DFT results

* ordered KTa0.5Nb0.5O3 (Fm-3m, No. 225): DFT-PBEsol shear modulus (VRH average) 123.8 GPa, VRH-averaged elastic modulus E 307.1 GPa, relative energy vs. the Pmm2 polymorph 0.84 meV per atom, VRH Poisson's ratio 0.240, polycrystalline longitudinal sound velocity 7.857 km/s
* NiCo2Ge (Fm-3m): MACE-MPA-0 (machine-learned potential) shear modulus (VRH average) 40.25 GPa, VRH-averaged elastic modulus E 114.0 GPa, elastic constant C11 230.2 GPa, elastic constant C12 222.0 GPa, elastic constant C44 115.2 GPa, VRH Poisson's ratio 0.415
* CaMg2Al2 intermetallic (Cm, No. 8): PET-OMat-S (machine-learned potential) shear modulus (VRH average) 17.89 GPa, VRH-averaged elastic modulus E 46.43 GPa
* 3C-SiC: GFN1-xTB (tight binding) shear modulus (VRH average) 137.3 GPa, VRH-averaged elastic modulus E 336.7 GPa, relative energy vs. the P63mc polymorph -14.24 meV per atom, VRH Poisson's ratio 0.226, hardness (Vickers, empirical estimate) 20.74 GPa [experimental value: shear modulus = 168.3 GPa (β, cubic), Young's modulus = 450 GPa (polycrystal, CVD, average of commercial grades), Poisson's ratio = 0.181 (cubic, 293 K, polycrystal average from single-crystal data), microindentation hardness = 2500 kgf/mm² (β, cubic)]
* ordered Sc0.5Ga0.25Al0.25N (P4/mmm, No. 123): vdW-DF-cx shear modulus (VRH average) 158.0 GPa, VRH-averaged elastic modulus E 378.0 GPa, elastic constant C11 455.6 GPa, elastic constant C12 63.60 GPa, elastic constant C13 117.2 GPa
* magnesium beryllium oxide MgBe3O4 (P3m1, No. 156): DFT (r2SCAN) shear modulus (VRH average) 84.70 GPa, VRH-averaged elastic modulus E 220.3 GPa, elastic constant C11 320.6 GPa, elastic constant C12 109.8 GPa, elastic constant C13 94.48 GPa
* Hf3Nb3Al2C4 (P3m1): SevenNet-l3i5 (machine-learned potential) shear modulus (VRH average) 83.56 GPa, VRH-averaged elastic modulus E 216.2 GPa, elastic constant C11 304.2 GPa, elastic constant C12 122.2 GPa, elastic constant C13 116.3 GPa, elastic constant C33 258.4 GPa
* GeSi5C5Sn (Cm): MACE-MPA-0 (machine-learned potential) shear modulus (VRH average) 76.60 GPa, VRH-averaged elastic modulus E 196.3 GPa, VRH Poisson's ratio 0.282, hardness (Vickers, empirical estimate) 11.57 GPa, polycrystalline longitudinal sound velocity 7.782 km/s, transverse sound velocity vt of the polycrystalline aggregate 4.290 km/s
* B2 RuSi: DFT-PBE shear modulus (VRH average) 103.5 GPa, VRH-averaged elastic modulus E 273.3 GPa, elastic constant C11 495.6 GPa, elastic constant C12 132.2 GPa, elastic constant C44 69.69 GPa, VRH Poisson's ratio 0.320
* ordered GaP0.5As0.25Sb0.25 (Pmm2, No. 25): SevenNet-l3i5 (machine-learned potential) shear modulus (VRH average) 32.34 GPa, VRH-averaged elastic modulus E 82.52 GPa
* rock-salt InN (Fm-3m, No. 225): optB88-vdW shear modulus (VRH average) 95.59 GPa, VRH-averaged elastic modulus E 238.0 GPa, elastic constant C11 253.1 GPa, elastic constant C12 106.5 GPa, elastic constant C44 114.2 GPa, VRH Poisson's ratio 0.245
* SnGeSeTe (P4/mmm): PET-OMAD-S (machine-learned potential) shear modulus (VRH average) 24.15 GPa, VRH-averaged elastic modulus E 63.21 GPa, elastic constant C11 84.07 GPa, elastic constant C12 64.30 GPa, elastic constant C13 12.50 GPa, elastic constant C33 148.9 GPa
* cubic SrTaO3: DFT-PBE shear modulus (VRH average) 80.89 GPa, VRH-averaged elastic modulus E 211.6 GPa, elastic constant C11 374.1 GPa, elastic constant C12 88.39 GPa, elastic constant C44 54.21 GPa, VRH Poisson's ratio 0.308
* Fe5Co4Ni intermetallic (R-3m, No. 166): EAM (force field) shear modulus (VRH average) 63.01 GPa, VRH-averaged elastic modulus E 168.8 GPa, elastic constant C11 306.7 GPa, elastic constant C12 127.1 GPa, elastic constant C13 92.62 GPa, elastic constant C33 342.4 GPa
* ordered Si0.25Ge0.75 (P-4m2, No. 115): DFT (LDA) shear modulus (VRH average) 58.93 GPa, VRH-averaged elastic modulus E 141.7 GPa, elastic constant C11 166.0 GPa, elastic constant C12 22.85 GPa, elastic constant C13 49.87 GPa, elastic constant C33 137.8 GPa
* tantalum phosphide TaP (I41md, No. 109): DFT-PBEsol shear modulus (VRH average) 124.2 GPa, VRH-averaged elastic modulus E 313.5 GPa, elastic constant C11 373.5 GPa, elastic constant C12 181.3 GPa, elastic constant C13 145.5 GPa, elastic constant C33 306.1 GPa